CaCrO3 (P-1)
functional: r²SCAN+U shifted to the HSE06 gap
refractive index at 589 nm at 49° to the c axis: 2.59
n (λ = 589 nm, E at 47° to a): 2.88
index of refraction at 589 nm along a principal axis tilted 42° from b: 3.69

C14H18O6 (P-1)
functional: r²SCAN+rVV10 shifted to the HSE06 gap
n (λ = 589 nm, E at 50° to a): 1.54
index of refraction at 589 nm along a principal axis tilted 12° from b: 1.75
n (λ = 589 nm, E at 43° to a): 1.83

K2CmF7 (C2/c)
functional: r²SCAN shifted to the HSE06 gap
refractive index at 589 nm at 51° to the c axis: 1.07
n (λ = 589 nm, E at 15° to a): 1.11
b-axis refractive index at 589 nm: 1.60

C10H10O5Pb (P-1)
functional: r²SCAN+rVV10 shifted to the HSE06 gap
refractive index at 589 nm at 23° to the c axis: 1.72
index of refraction at 589 nm along a principal axis tilted 7° from b: 1.86
n (λ = 589 nm, E at 35° to a): 1.91

Y3InTe6 (Cmc21)
functional: r²SCAN+rVV10 shifted to the HSE06 gap
refractive index n along [100] at λ = 589 nm: 3.53
b-axis refractive index at 589 nm: 3.40
refractive index along the c axis at 589 nm: 3.69

C18H21O6P (P1)
functional: r²SCAN+rVV10 shifted to the HSE06 gap
n (λ = 589 nm, E at 40° to a): 1.57
index of refraction at 589 nm along a principal axis tilted 49° from b: 1.73
refractive index at 589 nm at 28° to the c axis: 1.76

MoSiP3O11 (R-3c)
functional: r²SCAN+U shifted to the HSE06 gap
RI at 589 nm (polarization ⊥ c): 1.70
refractive index along the c axis at 589 nm: 1.69

Rb3LaV2O8 (P21/m)
functional: r²SCAN shifted to the HSE06 gap
b-axis refractive index at 589 nm: 1.88
n (λ = 589 nm, E at 17° to a): 1.88
refractive index at 589 nm at 16° to the c axis: 1.90

CsW3Br3Cl4 (P-31c)
functional: r²SCAN+U+rVV10 shifted to the HSE06 gap
RI at 589 nm (polarization ⊥ c): 2.30
refractive index along the c axis at 589 nm: 2.27

Rb2Li3GaO4 (Ibam)
functional: r²SCAN shifted to the HSE06 gap
refractive index n along [100] at λ = 589 nm: 1.70
b-axis refractive index at 589 nm: 1.71
refractive index along the c axis at 589 nm: 1.71

C10H12Br2O4 (P21/c)
functional: r²SCAN+rVV10 shifted to the HSE06 gap
refractive index at 589 nm at 38° to the c axis: 1.60
b-axis refractive index at 589 nm: 1.79
n (λ = 589 nm, E at 29° to a): 2.12

Rb3NpTi2O8 (P-3m1)
functional: r²SCAN shifted to the HSE06 gap
RI at 589 nm (polarization ⊥ c): 1.85
refractive index along the c axis at 589 nm: 1.91